Relaxed structures from a DFT study of the etch step (*O)2SiF2 + HF(g) + NH3(g) → (*O)SiF3 + *OH + NH3(g) (HF breaking the Si-O back bond, with NH3 as the proton's relay; once the site has reacted with 1 HF) on α-cristobalite SiO2(101) with 4.9 single silanols per nm²

They can include metastable forms and reference structures, such as a clean host or a free molecule. Learned potentials proposed many of the starting structures, and made any amorphous part.

A slab (F3H20NO63Si32), relaxed in r2SCAN+rVV10 with the first 40 atoms held:
119
Lattice="12.8567 0 0 -2.0524 12.6918 0 0 0 25" pbc="T T F"
H 7.08 2.814 6
H 3.353 5.987 6
H -0.375 9.16 6
H 8.755 12.333 6
H 1.73 0.184 6.474
H 10.859 3.357 6.474
H 7.132 6.53 6.474
H 3.405 9.703 6.474
O 5.86 1.102 7.332
O 2.133 4.275 7.332
O 11.262 7.448 7.332
O 7.535 10.621 7.332
Si 6.589 2.542 7.355
Si 2.862 5.715 7.355
Si -0.866 8.888 7.355
Si 8.264 12.061 7.355
Si 2.254 0.295 7.843
O 9.267 0.518 7.774
Si 11.383 3.467 7.843
O 5.539 3.691 7.774
Si 7.656 6.64 7.843
O 1.812 6.864 7.774
Si 3.929 9.813 7.843
O 10.941 10.037 7.774
O 0 2.816 7.898
O 9.129 5.989 7.898
O 5.402 9.162 7.898
O 1.675 12.335 7.898
Si 5.232 0.017 8.345
O 2.383 1.84 8.29
Si 1.505 3.19 8.345
O 11.512 5.013 8.29
Si 10.634 6.363 8.345
O 7.785 8.186 8.29
Si 6.907 9.536 8.345
O 4.058 11.358 8.29
O 7.806 2.577 8.414
O 4.078 5.75 8.414
O 0.351 8.923 8.414
O 9.481 12.096 8.414
Si 9.109 1.719 8.849
Si 10.77 11.236 8.846
O 10.407 2.676 8.864
Si 5.379 4.894 8.856
O 6.679 5.849 8.86
Si 1.649 8.066 8.855
O 2.952 9.022 8.863
O -0.771 12.18 8.866
O 1.547 3.846 9.816
O 10.67 7.037 9.808
O 6.964 10.159 9.824
O 5.259 0.577 9.865
O 10.467 10.671 10.323
O 8.934 1.127 10.351
O 5.206 4.331 10.36
O 1.462 7.506 10.36
H 5.324 11.928 10.892
O 0.136 2.162 11.225
O 9.099 5.474 11.19
Si 9.968 6.836 11.24
Si 0.889 3.595 11.263
O 5.484 8.544 11.32
Si 6.256 9.967 11.26
Si 4.622 0.468 11.351
O 5.176 11.158 11.453
O 1.824 11.741 11.528
O 3.578 1.68 11.578
O -0.161 4.784 11.577
O 8.991 8.071 11.572
Si 9.475 1.481 11.848
O -0.349 10.181 11.829
Si 11.044 10.856 11.82
Si 5.679 4.541 11.898
Si 1.912 7.701 11.904
O 10.912 0.818 12.134
O 9.626 3.073 12.056
O 7.16 3.931 12.135
O 3.392 7.104 12.15
O -1.638 12.414 12.204
Si 8.701 4.373 12.312
O 5.781 6.11 12.281
O 1.998 9.252 12.346
O 5.819 0.678 12.413
Si 12.481 1.12 12.363
O 2.034 3.638 12.401
O 11.125 6.773 12.372
Si 4.935 7.478 12.411
O 7.41 10.032 12.393
Si 1.095 10.602 12.424
Si -0.414 5.901 12.722
Si 8.729 9.163 12.741
Si 3.355 2.768 12.774
O 4.633 3.764 12.845
O 0.862 6.89 12.835
O 10.026 10.126 12.849
O 8.416 0.867 12.883
Si 6.965 0.638 13.518
O -0.111 1.775 13.829
O 8.964 4.993 13.794
O 5.091 8.135 13.904
O 0.899 11.043 13.955
H 9.88 4.957 14.107
O -0.781 5.173 14.135
O 8.358 8.411 14.139
H 0.801 1.725 14.154
O 3.022 2.052 14.179
H 6.008 8.25 14.194
H -0.374 4.317 14.31
H 8.753 7.548 14.302
H 1.425 11.82 14.322
F 5.009 11.951 14.284
H 3.63 1.363 14.544
F 6.726 1.763 14.586
H 3.895 9.923 14.753
F 4.499 0 14.938
H 2.275 9.878 15.122
H 3.036 11.357 15.255
N 3.175 10.287 15.38
H 3.415 10.053 16.336

A slab (F3H20NO63Si32), relaxed in r2SCAN+rVV10 with the first 40 atoms held:
119
Lattice="12.8567 0 0 -2.0524 12.6918 0 0 0 25" pbc="T T F"
H 7.08 2.814 6
H 3.353 5.987 6
H -0.375 9.16 6
H 8.755 12.333 6
H 1.73 0.184 6.474
H 10.859 3.357 6.474
H 7.132 6.53 6.474
H 3.405 9.703 6.474
O 5.86 1.102 7.332
O 2.133 4.275 7.332
O 11.262 7.448 7.332
O 7.535 10.621 7.332
Si 6.589 2.542 7.355
Si 2.862 5.715 7.355
Si -0.866 8.888 7.355
Si 8.264 12.061 7.355
Si 2.254 0.295 7.843
O 9.267 0.518 7.774
Si 11.383 3.467 7.843
O 5.539 3.691 7.774
Si 7.656 6.64 7.843
O 1.812 6.864 7.774
Si 3.929 9.813 7.843
O 10.941 10.037 7.774
O 0 2.816 7.898
O 9.129 5.989 7.898
O 5.402 9.162 7.898
O 1.675 12.335 7.898
Si 5.232 0.017 8.345
O 2.383 1.84 8.29
Si 1.505 3.19 8.345
O 11.512 5.013 8.29
Si 10.634 6.363 8.345
O 7.785 8.186 8.29
Si 6.907 9.536 8.345
O 4.058 11.358 8.29
O 7.806 2.577 8.414
O 4.078 5.75 8.414
O 0.351 8.923 8.414
O 9.481 12.096 8.414
Si 5.374 4.894 8.844
Si 1.646 8.064 8.85
Si 9.105 1.72 8.852
O 10.407 2.672 8.866
O 6.68 5.845 8.867
O 2.954 9.018 8.863
Si 10.781 11.238 8.852
O -0.771 12.192 8.861
O 5.29 0.613 9.849
O 1.528 3.845 9.817
O 10.65 7.011 9.815
O 6.98 10.129 9.845
O 5.137 4.321 10.333
O 1.426 7.491 10.34
O 8.897 1.134 10.35
O 10.591 10.684 10.351
H 5.266 11.769 10.889
Si 4.618 0.451 11.311
O 0.084 2.208 11.254
Si 0.886 3.615 11.277
O 9.219 5.43 11.342
Si 10.038 6.825 11.292
Si 6.34 9.894 11.309
O 5.572 8.463 11.351
O 1.894 11.684 11.402
O 5.24 11.067 11.548
O 3.533 1.618 11.56
O -0.12 4.816 11.64
O 9.046 8.053 11.615
Si 5.695 4.442 11.841
Si 9.456 1.411 11.853
O 7.175 3.81 11.923
Si 1.968 7.663 11.854
Si -1.735 10.9 11.868
O 3.445 7.007 11.959
O -0.264 10.254 12.023
O 10.899 0.731 12.051
O 9.613 2.985 12.166
O -1.605 12.468 12.243
O 5.817 5.991 12.322
Si 4.962 7.359 12.349
O 2.118 9.219 12.265
O 5.78 0.651 12.415
Si 12.44 1.131 12.359
O 2.067 3.615 12.38
Si 8.669 4.291 12.352
O 11.248 6.859 12.354
Si 1.263 10.587 12.418
O 7.46 9.932 12.47
Si 3.364 2.724 12.749
O 4.688 3.654 12.822
Si -0.344 5.943 12.789
Si 8.834 9.13 12.817
O 10.076 10.168 12.849
O 8.416 0.723 12.881
O 0.974 6.89 12.855
Si 6.95 0.591 13.493
O -0.16 1.721 13.852
O 8.61 4.805 13.873
O 5.101 7.866 13.909
O 1.284 11.135 13.942
H 12.402 2.615 14.063
H 4.92 8.789 14.107
O 3.199 2.029 14.198
O -0.651 5.22 14.196
O 8.66 8.396 14.241
H 9.319 5.436 14.339
H 2.1 11.476 14.312
F 4.76 11.948 14.328
H 2.326 1.677 14.404
F 6.735 1.755 14.53
H 9.338 7.717 14.511
H 7.444 5.63 14.68
H 11.455 5.633 14.687
H 6.292 6.901 14.852
F 9.992 6.356 15.046
N 6.983 6.311 15.346
H 7.735 6.912 15.684
H 6.545 5.809 16.111

A slab (F2H16O63Si32), relaxed in r2SCAN+rVV10 with the first 40 atoms held:
113
Lattice="12.8567 0 0 -2.0524 12.6918 0 0 0 25" pbc="T T F"
H 7.08 2.814 6
H 3.353 5.987 6
H -0.375 9.16 6
H 8.755 12.333 6
H 1.73 0.184 6.474
H 10.859 3.357 6.474
H 7.132 6.53 6.474
H 3.405 9.703 6.474
O 5.86 1.102 7.332
O 2.133 4.275 7.332
O 11.262 7.448 7.332
O 7.535 10.621 7.332
Si 6.589 2.542 7.355
Si 2.862 5.715 7.355
Si -0.866 8.888 7.355
Si 8.264 12.061 7.355
Si 2.254 0.295 7.843
O 9.267 0.518 7.774
Si 11.383 3.467 7.843
O 5.539 3.691 7.774
Si 7.656 6.64 7.843
O 1.812 6.864 7.774
Si 3.929 9.813 7.843
O 10.941 10.037 7.774
O 0 2.816 7.898
O 9.129 5.989 7.898
O 5.402 9.162 7.898
O 1.675 12.335 7.898
Si 5.232 0.017 8.345
O 2.383 1.84 8.29
Si 1.505 3.19 8.345
O 11.512 5.013 8.29
Si 10.634 6.363 8.345
O 7.785 8.186 8.29
Si 6.907 9.536 8.345
O 4.058 11.358 8.29
O 7.806 2.577 8.414
O 4.078 5.75 8.414
O 0.351 8.923 8.414
O 9.481 12.096 8.414
Si 9.102 1.72 8.847
Si 5.378 4.892 8.849
O 10.407 2.669 8.868
O 6.679 5.848 8.86
Si 1.651 8.065 8.851
O 2.951 9.024 8.861
Si 10.779 11.238 8.854
O -0.773 12.192 8.863
O 5.264 0.629 9.844
O 1.526 3.833 9.822
O 10.66 7.012 9.824
O 6.957 10.162 9.823
O 8.866 1.134 10.343
O 5.197 4.294 10.334
O 1.467 7.486 10.346
O 10.581 10.683 10.356
H 5.301 11.908 10.841
O 9.118 5.438 11.233
Si 4.578 0.514 11.304
O 0.033 2.226 11.267
Si 0.853 3.622 11.267
Si 9.969 6.814 11.265
O 5.493 8.55 11.335
Si 6.254 9.972 11.267
O 1.805 11.77 11.411
O 3.51 1.708 11.534
O 5.177 11.172 11.451
O -0.162 4.847 11.566
O 9.003 8.058 11.598
Si 9.409 1.426 11.847
Si 5.68 4.527 11.863
Si 1.966 7.721 11.871
Si 11.075 10.906 11.885
O 10.847 0.738 12.049
O 9.597 3.009 12.123
O 7.146 3.881 12.1
O 3.421 7.077 12.112
O -0.306 10.291 12.082
O 5.82 6.095 12.197
O 2.076 9.287 12.224
Si 8.678 4.328 12.331
O -1.67 12.476 12.258
O 5.736 0.733 12.405
Si 12.382 1.141 12.362
O 1.995 3.644 12.408
O 11.12 6.754 12.407
Si 4.966 7.453 12.409
O 7.421 10.043 12.383
Si 1.23 10.646 12.431
Si 3.341 2.795 12.742
Si -0.364 5.96 12.722
Si 8.734 9.175 12.749
O 4.612 3.786 12.814
O 0.89 6.968 12.829
O 8.362 0.779 12.884
O 10.024 10.147 12.852
Si 6.891 0.639 13.498
O 8.883 4.939 13.825
O -0.238 1.725 13.86
O 5.106 8.008 13.918
H 12.375 2.638 14.041
O 1.304 11.175 13.96
O -0.588 5.184 14.149
O 3.227 2.086 14.188
H 9.758 4.852 14.217
H 5.99 8.219 14.241
O 8.369 8.452 14.159
F 4.698 11.982 14.298
H 2.454 1.54 14.359
H 8.792 7.614 14.367
H 2.165 11.233 14.381
F 6.692 1.789 14.549
H 0.077 5.325 14.828

A slab (F3H20NO63Si32), relaxed in r2SCAN+rVV10 with the first 40 atoms held:
119
Lattice="12.8567 0 0 -2.0524 12.6918 0 0 0 25" pbc="T T F"
H 7.08 2.814 6
H 3.353 5.987 6
H -0.375 9.16 6
H 8.755 12.333 6
H 1.73 0.184 6.474
H 10.859 3.357 6.474
H 7.132 6.53 6.474
H 3.405 9.703 6.474
O 5.86 1.102 7.332
O 2.133 4.275 7.332
O 11.262 7.448 7.332
O 7.535 10.621 7.332
Si 6.589 2.542 7.355
Si 2.862 5.715 7.355
Si -0.866 8.888 7.355
Si 8.264 12.061 7.355
Si 2.254 0.295 7.843
O 9.267 0.518 7.774
Si 11.383 3.467 7.843
O 5.539 3.691 7.774
Si 7.656 6.64 7.843
O 1.812 6.864 7.774
Si 3.929 9.813 7.843
O 10.941 10.037 7.774
O 0 2.816 7.898
O 9.129 5.989 7.898
O 5.402 9.162 7.898
O 1.675 12.335 7.898
Si 5.232 0.017 8.345
O 2.383 1.84 8.29
Si 1.505 3.19 8.345
O 11.512 5.013 8.29
Si 10.634 6.363 8.345
O 7.785 8.186 8.29
Si 6.907 9.536 8.345
O 4.058 11.358 8.29
O 7.806 2.577 8.414
O 4.078 5.75 8.414
O 0.351 8.923 8.414
O 9.481 12.096 8.414
Si 9.105 1.722 8.849
Si 5.369 4.89 8.847
O 10.408 2.673 8.867
O 6.681 5.836 8.866
Si 1.653 8.066 8.851
O 2.951 9.029 8.86
Si 10.78 11.237 8.854
O -0.772 12.192 8.861
O 5.32 0.62 9.844
O 1.498 3.839 9.823
O 10.641 6.999 9.822
O 6.972 10.15 9.833
O 8.904 1.139 10.348
O 5.091 4.287 10.314
O 1.485 7.504 10.352
O 10.591 10.683 10.358
H 5.153 11.67 10.75
Si 4.596 0.448 11.275
O 0.077 2.222 11.308
Si 0.868 3.637 11.293
Si 10.018 6.834 11.298
O 5.621 8.435 11.315
Si 6.316 9.894 11.293
O 1.802 11.711 11.286
O 9.194 5.444 11.374
O 3.524 1.63 11.51
O 5.209 11.072 11.503
O 9.031 8.068 11.61
O -0.126 4.846 11.664
O 7.142 3.767 11.841
Si 5.668 4.431 11.818
Si 9.416 1.417 11.86
Si 2.015 7.709 11.872
Si -1.759 10.904 11.882
O 10.862 0.756 12.114
O 3.481 7.077 12.066
O -0.28 10.286 12.073
O 9.571 2.989 12.198
O 5.829 5.977 12.233
O -1.642 12.477 12.249
Si 8.595 4.288 12.333
O 2.114 9.276 12.262
O 5.707 0.594 12.436
Si 12.404 1.14 12.39
O 2.065 3.646 12.381
O 11.228 6.883 12.363
Si 5.032 7.375 12.397
O 7.451 9.983 12.44
Si 1.263 10.636 12.374
Si 3.343 2.718 12.708
O 4.67 3.635 12.815
Si -0.329 6.006 12.785
O 0.975 6.957 12.841
Si 8.793 9.146 12.803
O 8.367 0.726 12.874
O 10.061 10.157 12.867
Si 6.911 0.473 13.476
O 1.445 11.319 13.849
O 12.531 1.769 13.897
O 8.465 4.725 13.869
O 5.171 7.953 13.9
O 2.962 1.956 14.097
H 3.323 1.076 14.249
H 0.583 1.915 14.195
O -0.613 5.364 14.236
O 8.508 8.418 14.218
F 4.793 11.797 14.248
H 9.033 5.41 14.326
H 6.06 8.085 14.25
H 2.075 10.895 14.437
F 6.677 1.572 14.587
H 9.122 7.764 14.594
H 11.469 5.808 14.677
H 11.226 3.343 14.878
H 9.566 3.229 15.011
F 10.023 6.108 15.243
N 10.419 3.542 15.48
H 10.306 4.601 15.575
H 10.532 3.078 16.374
